Simulation summary

rhombohedral Cs4SrMg3F12 (R-3m) | r2SCAN | conduction-band effective mass parallel to the ab plane 0.48 m_0 | electron effective mass along c 0.44 m_0
Sr3MnO5 (I4/mcm) | r2SCAN+U | compression modulus 90 GPa
Tm2SiO5 (P21/c) | r2SCAN | elastic tensor component C46 -19.2 GPa
monoclinic Rb3AgF6 (P21/c) | r2SCAN | V/N 19.6 Å³/atom
Li-natrolite (Li2Al2Si3O10·2H2O) | r2SCAN | electron band mass 0.54 m_0
trigonal W2MoSe4S2 (P3m1) | HSE06 | calculated minimum vertical gap between the valence and conduction bands 1.16 eV | calculated band gap with SOC 0.85 eV | calculated SOC-corrected minimum direct gap 0.85 eV
orthorhombic LiGaCl3 (Pnma) | r2SCAN | average Bader charge of Li 0.92 e | average Bader charge of Ga 1.16 e | average Bader charge of Cl -0.69 e
orthorhombic Ca3WN3 (Cmcm) | r2SCAN | formation energy -1.08 eV/atom
rhombohedral CeAgTeS (R-3m) | r2SCAN+rVV10 | energy separation between the spin-up and spin-down valence band maxima 0.93 eV | opposite-spin CBM relative to the overall CBM 0.50 eV
monoclinic NiP2 (C2/c) | HSE06 | calculated band-gap energy 1.21 eV [lab value: optical gap = 0.73 eV (298 K)]
tetragonal TaPt9Ga2 (P4/mmm) | r2SCAN | average Bader charge of Ta 1.90 e | average Bader charge of Pt -0.42 e | average Bader charge of Ga 0.96 e
Ca6Zn16N (Im-3m) | r2SCAN | color coordinate L* 86 | a* 0.00 | b* 0.00 | metric chroma C*_ab 0.00